DFT results

- O2 on Nb(110) at an oxygen coverage of 3/4 ML: HSE06 (VASP) ΔE‡(O2 dissociation) 0.031 eV, dissociative adsorption energy of O2 -7.14 eV, surface work function φ prior to O2 adsorption 5.45 eV